Computed values

According to PBEsol+SOC, F8MoOW (space group Cm, #8) has a magnetic moment per atom of 0.18 μB/atom.
At the PET-MAD-S 1.6 (machine-learned potential) level, Pd3TaTi4 (space group P4/mmm, #123) shows an E_f of -0.40 eV/atom.
According to r2SCAN, HgCd3S2Te2 (space group P3m1) has an atomic volume of 30.3 Å³/atom.
According to PBEsol, Ga6InP4Sb3 (space group Cm, #8) has an atomic volume of 24.1 Å³/atom.